DFT results

With r2SCAN on r2SCAN+rVV10 geometries, we obtain for intact adsorbed Zr(NEtMe)4 on clean α-Al2O3(0001) slab (coverage 0.73 × 10¹⁴ cm⁻²) a shift of the vacuum level by the adsorbate (relative to the adsorbate-free surface) of -0.73 eV.
Calculations on reacted AlMeCl2 (split into AlCl2 (on Si) and CH3 (on Si)) on p(2×2) asymmetric-dimer reconstruction of clean Si(100) (coverage 0.85 × 10¹⁴ cm⁻²) with r2SCAN on r2SCAN+rVV10 geometries (remark: other products may be lower) yield a shift of the vacuum level by the adsorbate (relative to the adsorbate-free surface) of -0.14 eV.
Calculations on reacted SiH(NMe2)3 (split into C4H13N2Si (on O) and C2H6N (on Si)) on dried a-SiO2 slab with a free OH coverage of 1.4 nm⁻² and strained Si exposed at the surface (coverage 0.69 × 10¹⁴ cm⁻²) with r2SCAN on r2SCAN+rVV10 geometries (remark: one small patch, and a learned potential made the glass; the surface is metastable, as it has a lower form; other products may be lower) yield a shift of the vacuum level by the adsorbate (relative to the adsorbate-free surface) of -0.73 eV.
Calculations on intact adsorbed Ta(NMe2)5 on amorphous InGaZnO4 with 6.9 OH per nm² (coverage 0.86 per nm²) with r2SCAN on r2SCAN+rVV10 geometries (remark: one small patch, and a learned potential made the glass; the surface is metastable, as it has a lower form; at best metastable, as a reacted form is lower) yield a shift of the vacuum level by the adsorbate (relative to the adsorbate-free surface) of -0.59 eV.